Crystal	System	Method	Remark	Core-level In 3d binding-energy shift (relative to its element's mean in the defect-free film) [eV]
amorphous In-Ga-Zn-O (In:Ga:Zn = 1:2:1)	In atom (neighbours O at 2.07, 2.22, 2.25, 2.26 and 2.31 Å; H at 1.88 Å; nearest metal Ga at 2.97 Å; 1.88 Å from the defect) at an O vacancy holding one H (charge -1; as H on metal; the missing O was bonded to 2 In and 1 Ga; nearest metals Ga at 1.6 Å, In at 1.9 Å, In at 2.3 Å, In at 3.2 Å and Zn at 3.3 Å)	LAK ΔSCF on r2SCAN geometries	not checked against measurements; a learned potential made the glass; metals trap two of the electrons, and in HSE06 such forms are almost never as stable as charge +1; without the cell's charged background, about 0.2 eV higher per unit of positive charge	0.11